An In atom (neighbours O at 2.04, 2.05, 2.06 and 2.11 Å; nearest metal Zn at 3.11 Å; 4.25 Å from the defect) at an O vacancy (charge +1; the missing O was bonded to 2 In and 1 Ga; nearest metals Ga at 1.3 Å, In at 2.3 Å, In at 3.0 Å, Zn at 3.1 Å and Zn at 3.6 Å) in amorphous InGaZnO₄ quenched at 270 K/ps was studied in HSE06 on r2SCAN geometries (remark: a learned potential made the glass; it may ionize in a larger cell; this form is never the stable one in HSE06), where its s-channel spin population in the atom's projector augmented-wave sphere equals 0.006 electrons, its p spin population ρp inside the atom's PAW sphere equals 0.002 electrons and its on-site d spin population (PAW sphere) equals 0.000 electrons.